Sr2Cu4InSn3 (space group P-4m2); r2SCAN meta-GGA; Sr 4d partial density of states at the Fermi level per eV per Sr atom 0.43; Cu 3d partial density of states at the Fermi level per eV per Cu atom 0.12; In 5s partial density of states at the Fermi level per eV per In atom 0.091; In 5p partial density of states at the Fermi level per eV per In atom 0.43; Sn 5s partial density of states at the Fermi level per eV per Sn atom 0.049; Sn 5p partial density of states at the Fermi level per eV per Sn atom 0.54
hexagonal YSc5In3 (space group P63/mcm); r2SCAN meta-GGA; Y 4d partial density of states at the Fermi level per eV per Y atom 0.93; Sc 3d partial density of states at the Fermi level per eV per Sc atom 1.23; In 5s partial density of states at the Fermi level per eV per In atom 0.005; In 5p partial density of states at the Fermi level per eV per In atom 0.16
tetragonal Zr2InAl2 (space group P4/mbm); r2SCAN meta-GGA; Zr 4d partial density of states at the Fermi level per eV per Zr atom 0.73; In 5s partial density of states at the Fermi level per eV per In atom 0.028; In 5p partial density of states at the Fermi level per eV per In atom 0.13; Al 3p partial density of states at the Fermi level per eV per Al atom 0.14
monoclinic Ba2Au7Ga2 (space group C2/m); r2SCAN meta-GGA; Ba 5d partial density of states at the Fermi level per eV per Ba atom 0.38; Au 5d partial density of states at the Fermi level per eV per Au atom 0.049; Ga 4s partial density of states at the Fermi level per eV per Ga atom 0.071; Ga 4p partial density of states at the Fermi level per eV per Ga atom 0.49